Calculated properties

Calculations on orthorhombic CuCeCsS3 (space group Cmcm) with GW (G₀W₀@r2SCAN) yield a theoretical band gap of 1.77 eV.
Calculations on monoclinic CuPt3B (space group C2/m) with DFT (r2SCAN) yield a field gradient Vzz (B) of -0.35 ×10²¹ V/m².
With DFT (r2SCAN), we obtain for Y3Mg3Rh2Pt (space group P-62m) a field gradient Vzz (Pt) of 9.15 ×10²¹ V/m² and a field gradient's asymmetry (Pt) of 0.00.
With hybrid DFT (HSE06), we obtain for a Sb-on-Sn substitution (Sb_{Sn}) in tetragonal Sn2ZnBeAs4 (space group I-4) (site 2d at 0 0.5 0.75) a transition level above valence band (+1/0) of 1.02 eV and a transition level below conduction band (+1/0) of 0.13 eV.
Calculations on Imm2 SrSi6N8(100) on Fm-3m PbS(100) with r2SCAN+rVV10 with HSE06 band edges (remark: this method missed its lab check) yield a conduction offset (film less substrate) of 2.11 eV.
Calculations on RhPd2Pt2 (space group C2/m) with r2SCAN+SOC yield an orbital moments (spins along [2 0 −3], Rh) of 0.064 μB, an orbital moments (spins along [2 0 −3], Pd) of 0.010 μB, an orbital moments (spins along [2 0 −3], Pt) of 0.132 μB, an orbital moments (spins along [0.71 0 1], Rh) of 0.071 μB, an orbital moments (spins along [0.71 0 1], Pd) of 0.020 μB and an orbital moments (spins along [0.71 0 1], Pt) of 0.112 μB.
With DFT (r2SCAN), we obtain for monoclinic GaPtScSi (space group C2/m) a field gradient Vzz (Pt) of 13.2 ×10²¹ V/m² and a field gradient's asymmetry (Pt) of 0.12.
Calculations on half-Heusler BiNiY with GW (G₀W₀@r2SCAN) yield a theoretical band gap with spin-orbit coupling of 0.39 eV.
Calculations on orthorhombic GaAuCu (space group Ama2) with DFT (r2SCAN) yield a quadrupole coupling size (Au) of 171 MHz and a highest NQR line (Au) of 85.4 MHz.
Calculations on the 121Sb Mössbauer spectrum of trigonal Bi2SbTe3 (space group P-3m1) with r2SCAN+rVV10 yield a quadrupole coupling (Sb) of -0.17 mm/s and a field gradient Vzz (Sb) of 0.39 ×10²¹ V/m².
With r2SCAN+rVV10, we obtain for monolayer BiOI on Ga(010) a change of vacuum level on adding the sheet of -0.038 eV.
With DFT (r2SCAN), we obtain for tetragonal PtIrCo (space group I4mm) a quadrupole coupling size (Ir) of 90.2 MHz, a highest NQR line (Ir) of 45.1 MHz, a field gradient Vzz (Pt) of 6.38 ×10²¹ V/m² and a field gradient's asymmetry (Pt) of 0.00.
With r2SCAN+rVV10 with HSE06 band edges, we obtain for interstitial Se in Cd4SeS3 (space group R3m) a unpaired electrons (charge +2) of 0.00, a unpaired electrons (charge +1) of 1 and a unpaired electrons (charge 0) of 0.00.
With DFT (r2SCAN), we obtain for trigonal Ce2CN4 (space group P-3m1) (at 300 K) a lattice thermal conductivity of 10 W/(m K), an isotopically pure lattice thermal conductivity of 10 W/(m K), a lattice thermal conductivity in 100 nm grains of 6.8 W/(m K), a lattice thermal diffusivity of 4.9 mm²/s and a heat capacity weighted anharmonic linewidth percent of frequency of 1.8.
With HSE06+SOC, we obtain for NiHf2S4 (space group Cm) a undoped carriers of each sign (600 K) of 2.6e+16 per cm³ and a undoped carriers of each sign (900 K) of 9e+17 per cm³.
With r2SCAN+rVV10 with HSE06 band edges, we obtain for a Mn-on-Sb substitution (Mn_{Sb}) in monoclinic Sb2S3 (space group C2/m) (site 4i at 0.13 0 0.49, in the growth that favours it most) (remark: further charges may be stable) a formation energy with Fermi level in mid gap of 0.71 eV.
With r2SCAN+U+rVV10, we obtain for trigonal IrNiCl6 (space group P-31c) a field gradient Vzz (Ir) of 3.14 ×10²¹ V/m² and a field gradient's asymmetry (Ir) of 0.00.
Calculations on orthorhombic AlAuSc (space group Pnma) with DFT (r2SCAN) yield a quadrupole coupling size (Au) of 209 MHz and a highest NQR line (Au) of 106 MHz.
With DFT (r2SCAN), we obtain for tetragonal AuPd4Sr2As3 (space group P-4m2) a quadrupole coupling size (Au) of 140 MHz and a highest NQR line (Au) of 70.2 MHz.
With r2SCAN with HSE06 band edges, we obtain for a Gd-on-Cd substitution (Gd_{Cd}) in rhombohedral CdCN2 (space group R-3m) (in equilibrium with the phases into which the crystal would decompose) a formation energy with Fermi level at valence band top (charge +1) of -1.32 eV and a formation energy with Fermi level at valence band top (charge -1) of 4.88 eV.
Calculations on an O interstitial (O_{i}) in monoclinic Ta2Ca2O7 (space group C2/m) with r2SCAN with HSE06 band edges yield a zero phonon line (hole capture at charge -1) of 3.17 eV, a relaxation energy (hole capture at charge -1) of 2.21 eV, a mean phonon energy (hole capture at charge -1) of 32 meV, a lower bound on the Huang Rhys factor (hole capture at charge -1) of 69.6, a classical barrier to nonradiative capture (hole capture at charge -1) of 0.10 eV and an emission peak if radiative (hole capture at charge -1) of 0.96 eV.
With DFT (r2SCAN), we obtain for the 193Ir Mössbauer spectrum of rhombohedral IrNi3Mg2 (space group R-3m) a quadrupole splitting (Ir) of -2.74 mm/s, a field gradient Vzz (Ir) of -17.8 ×10²¹ V/m² and a field gradient's asymmetry (Ir) of 0.00.
Calculations on hole-type charge carriers in cubic PbCs2Cl6 (space group Fm-3m) with HSE06+SOC yield a highest power factor over relaxation time (300 K) of 20 ×10¹⁰ W/(m K² s), a highest power factor over relaxation time (600 K) of 31 ×10¹⁰ W/(m K² s) and a highest power factor over relaxation time (900 K) of 37 ×10¹⁰ W/(m K² s).
Calculations on electrons in LaPdAs (space group P63/mmc) with HSE06+SOC yield a Seebeck coefficient at 300 K (doping 1e+18 per cm³) of -9 μV/K.